{"compound": "monoclinic Fe₂P₂O₇", "space_group": "C2/m, monoclinic", "system": "germanium-for-phosphorus substitution, 1 out of 6", "method": "r2SCAN", "remark": "doubtful: the cells may differ in a second way, such as a distortion that only some of them made, so their differences needn't come from the stated change", "unit cell dimension a [Å]": 6.518, "unit cell dimension b [Å]": 8.407, "unit-cell edge length c [Å]": 4.577, "relative change in mean atomic volume [%]": 1.347}
{"compound": "Rh2Pt7", "space_group": "P-31m", "system": "(10-10) surface, 4.1 Å film", "method": "r2SCAN", "surface energy [J m⁻²]": 2.27}
{"compound": "tetragonal Ra₂TeH₂ (101) surface", "space_group": "I4/mmm, tetragonal", "system": "8.5 Å thick layer", "method": "HSEsol", "remark": "doubtful: it includes the strain energy of another functional's geometry", "surface energy [J m⁻²]": 0.46}
{"compound": "orthorhombic Zr₄C₂NO", "space_group": "Cmmm, orthorhombic", "method": "HSE06", "calculated electronic band gap [eV]": 0.00}